Simulation summary

Cs1 F2 Tl1 (P4/mmm, #123) by DFT (LDA) -> formation energy -2.28 eV per atom